Calculated properties

cubic Ir in Fm-3m, No. 225, substitutional K
functional: r²SCAN
remark: not checked against measurements
heat of solution of K from bulk potassium: 5.19 eV

trigonal Ta2N in P-31m, No. 162, K replacing Ta, chemical potentials bounded by the elemental phases or spontaneous vacancy formation, competing compounds not considered
functional: r²SCAN
remark: not checked against measurements
defect formation energy of dissolved K, Ta-rich chemical potentials, bulk K reference: 5.39 eV
defect formation energy of dissolved K, N-rich chemical potentials, bulk K reference: 3.85 eV

orthorhombic MoN in Pnma, No. 62, Be replacing Mo, chemical potentials bounded by the elemental phases or spontaneous vacancy formation, competing compounds not considered
functional: PBEsol on r²SCAN geometries
remark: not checked against measurements; the perfect host can distort, which makes this less sure
defect formation energy of dissolved Be, Mo-rich chemical potentials, bulk Be reference: 0.49 eV
defect formation energy of dissolved Be, N-rich chemical potentials, bulk Be reference: -0.58 eV

WC in P-6m2, Fe on C's site
functional: optB86b-vdW on r²SCAN geometries
remark: not checked against measurements
solution energy of Fe relative to bulk Fe and diamond: 6.30 eV

tetragonal NbAl3 in I4/mmm, No. 139, Zn replacing Al, most favorable crystallographically distinct site
functional: r²SCAN
remark: not checked against measurements
Zn impurity formation energy, referenced to bulk Zn and bulk Al: 0.42 eV

Ir interstitial in a-SiOCN with 11% H, q = +2 e, Fermi level in mid-gap, arithmetic mean over the global-minimum sites of the cells
functional: DD-PBE0 on r²SCAN geometries
remark: not checked against measurements; the glass is a bond-switching model
E_sol (ref. free Ir atom): -0.48 eV

tetragonal W2N in I4_1/amd, No. 141, Co in an interstitial position
functional: RPBE on r²SCAN geometries
remark: not checked against measurements; the host's order may not be its lowest; a lower, disordered structure isn't counted
heat of solution of Co from bulk cobalt: 3.09 eV

cubic Ni3Si in Pm-3m, No. 221, Y replacing Si, chemical potentials bounded by the elemental phases or spontaneous vacancy formation, competing compounds not considered
functional: r²SCAN
remark: not checked against measurements
defect formation energy of dissolved Y, Ni-rich chemical potentials, bulk Y reference: 0.49 eV
defect formation energy of dissolved Y, Si-rich chemical potentials, bulk Y reference: 2.23 eV

interstitial Sn in amorphous Si2N2O, q = +2 e, Fermi level in mid-gap, arithmetic mean over the global-minimum sites of the cells
functional: r²SCAN
remark: not checked against measurements; a learned potential made the glass; the guest binds to a flaw of the glass in some cells
insertion energy relative to bulk Sn: 2.91 eV
E_sol (ref. free Sn atom): -0.22 eV

interstitial Ge in amorphous Si4O5N2, in the 0 charge state, mean over the most stable site of each cell
functional: HSE06 on r²SCAN geometries
remark: not checked against measurements; a learned potential made the glass
E_sol (ref. free Ge atom): -2.36 eV

interstitial Rh in amorphous ZnSnO3, q = +3 e, Fermi level in mid-gap, arithmetic mean over the global-minimum sites of the cells
functional: HSE06 on r²SCAN geometries
remark: not checked against measurements; a learned potential made the glass
E_sol (ref. free Rh atom): -6.08 eV

trigonal Ni2Al3 in P-3m1, No. 164, Zn replacing Ni, chemical potentials bounded by the elemental phases or spontaneous vacancy formation, competing compounds not considered
functional: optB86b-vdW on r²SCAN geometries
remark: not checked against measurements
defect formation energy of dissolved Zn, Ni-rich chemical potentials, bulk Zn reference: 1.42 eV
defect formation energy of dissolved Zn, Al-rich chemical potentials, bulk Zn reference: -0.12 eV

cubic WN in Pm-3m, No. 221, Cl in an interstitial position, most stable configuration, Cl on the site of a displaced N atom, 4 W and 8 N neighboring Cl, host N left off lattice positions, Cl from HCl with H2 evolution
functional: RPBE on rescaled r²SCAN geometries
remark: not checked against measurements; the lowest interstitial has a host atom off its site, which may take a high barrier to reach; in the undisturbed crystal it would dissolve less, bind to vacancies much more strongly and perhaps move faster
solution energy E_sol excluding zero-point energy: 4.52 eV
ΔE_sol (with r2SCAN ZPE correction): 4.54 eV

an extra Be atom in amorphous Ni55W45, relaxed from the largest voids, mean over sites
functional: PBEsol on r²SCAN geometries
remark: not checked against measurements; a learned potential made the glass
insertion energy relative to bulk Be: -0.49 eV
solution energy at the saddle point of the lowest-barrier hop, relative to bulk Be: 0.77 eV

interstitial Pt in amorphous Al2O3, q = +1 e, Fermi level in mid-gap, arithmetic mean over the global-minimum sites of the cells
functional: DD-PBE0 on r²SCAN geometries
remark: not checked against measurements; a learned potential made the glass
E_sol (ref. free Pt atom): -1.91 eV

Nb4N3 in I4/mmm, Ag on Nb's site, the lowest of the inequivalent sites
functional: PBEsol on r²SCAN geometries
remark: not checked against measurements
Ag impurity formation energy, referenced to bulk Ag and bulk Nb: 3.64 eV

hexagonal MoP in P-6m2, No. 187, Zn replacing P
functional: r²SCAN
remark: not checked against measurements
Zn impurity formation energy, referenced to bulk Zn and bulk P: 2.24 eV

amorphous-phase Hf2Si2O5N2, one N2 molecule, lowest-energy site in one cell, centered 2.4 Å from the nearest atom of the pristine glass, shortest contact N–Hf 2.51 Å
functional: PBE0-D3(BJ) on r²SCAN+rVV10 geometries
remark: not checked against measurements; a learned potential made the glass
binding energy of the dissolved species in the host (free gas as zero, negative if bound): 0.14 eV

orthorhombic RhSi in Pnma, No. 62, Ca replacing Rh
functional: optB86b-vdW on r²SCAN geometries
remark: not checked against measurements
Ca impurity formation energy, referenced to bulk Ca and bulk Rh: 3.08 eV

NbN in P-6m2, interstitial Be
functional: PBEsol on r²SCAN geometries
remark: not checked against measurements
heat of solution of Be from bulk beryllium: 2.16 eV

tetragonal MoSi2 in I4/mmm, No. 139, Hf replacing Si
functional: r²SCAN
remark: not checked against measurements; may not be converged with the cell's size
Hf impurity formation energy, referenced to bulk Hf and bulk Si: 1.69 eV

an extra Li atom in amorphous Ru50Zr50, relaxed from the largest voids, mean over sites
functional: PBEsol on r²SCAN geometries
remark: not checked against measurements; a learned potential made the glass
insertion energy relative to bulk Li: 0.47 eV
solution energy at the saddle point of the lowest-barrier hop, relative to bulk Li: 1.35 eV

hexagonal Ti3SiC2 in P6_3/mmc, No. 194, vanadium replacing Ti, most favorable crystallographically distinct site
functional: RPBE on r²SCAN geometries
remark: not checked against measurements
V impurity formation energy, referenced to bulk V and bulk Ti: 0.58 eV

hexagonal TaSi2 in P6_222, No. 180, Sn in an interstitial position
functional: RPBE on r²SCAN geometries
remark: not checked against measurements; it pushes an atom of Si off its site
heat of solution of Sn from bulk tin: 5.54 eV

Ta2AlC in P63/mmc, Rh on C's site
functional: r²SCAN
remark: not checked against measurements; the whole cell distorts, so it may depend on the cell's size
solution energy of Rh relative to bulk Rh and diamond: 5.84 eV

amorphous-phase ZrSiO4, one Ar atom, lowest-energy site in one cell, centered 2.42 Å from the nearest atom of the pristine glass, shortest contact Ar–O 2.74 Å
functional: r²SCAN on r²SCAN+rVV10 geometries
remark: not checked against measurements; a learned potential made the glass
binding energy of the dissolved species in the host (free gas as zero, negative if bound): 0.55 eV

Pd2Si in P-62m, Al on Pd's site, the lowest of the inequivalent sites
functional: RPBE on r²SCAN geometries
remark: not checked against measurements
Al impurity formation energy, referenced to bulk Al and bulk Pd: 0.37 eV

hexagonal VN in P-6m2, No. 187, Os replacing N
functional: optB86b-vdW on r²SCAN geometries
remark: not checked against measurements
E_sol(Os) vs. bulk Os and N2: 10.97 eV

hexagonal ZrB2 in P6/mmm, No. 191, Pt replacing Zr, chemical potentials bounded by the elemental phases or spontaneous vacancy formation, competing compounds not considered
functional: PBEsol on r²SCAN geometries
remark: not checked against measurements; may not be converged with the cell's size
defect formation energy of dissolved Pt, Zr-rich chemical potentials, bulk Pt reference: 5.59 eV
defect formation energy of dissolved Pt, B-rich chemical potentials, bulk Pt reference: 2.34 eV

cubic RuSi in Pm-3m, No. 221, Be replacing Ru, chemical potentials bounded by the elemental phases or spontaneous vacancy formation, competing compounds not considered
functional: optB86b-vdW on r²SCAN geometries
remark: not checked against measurements
defect formation energy of dissolved Be, Ru-rich chemical potentials, bulk Be reference: 2.19 eV
defect formation energy of dissolved Be, Si-rich chemical potentials, bulk Be reference: 1.59 eV

IrSi in Pnma, Li on Ir's site, rich limits set by the pure elements or spontaneous vacancies, ignoring other compounds
functional: RPBE on r²SCAN geometries
remark: not checked against measurements
defect formation energy of dissolved Li, Ir-rich chemical potentials, bulk Li reference: 0.42 eV
defect formation energy of dissolved Li, Si-rich chemical potentials, bulk Li reference: -0.90 eV

hexagonal Ti in P6_3/mmc, No. 194, substitutional Rh
functional: optB86b-vdW on r²SCAN geometries
remark: not checked against measurements
heat of solution of Rh from bulk rhodium: -0.93 eV